Calculated properties

According to HSE06, Cd2PbHg3S3Se3 (P31m, no. 157) (remark: doubtful: it includes the strain energy of another functional's geometry) has an energy of mixing from CdHgSSe and PbHgSSe in the P3m1 structure of -11.40 meV/atom.